formula  system  method  remark  result
W(CO)₆ on fluorinated cubic bixbyite Y₂O₃(111) with F_br at 3.1 nm⁻²  molecular adsorbate, areal density 0.52 nm⁻²  rev-vdW-DF2//r2SCAN+rVV10  not checked against measurements  adsorption energy (negative if bound) -0.87 eV
freestanding monolayer h-BN with Co substituted at the B site  -  DFT-HSE06  depends on the cell's size; a hybrid suits the metal reservoir poorly; a lower bound, as the guest's own compounds aren't counted; not checked against measurements  neutral-state formation energy at B-rich chemical potentials, with hexagonal close-packed cobalt as the Co source 6.10 eV; neutral-state formation energy at N-rich chemical potentials, with hexagonal close-packed cobalt as the Co source 3.43 eV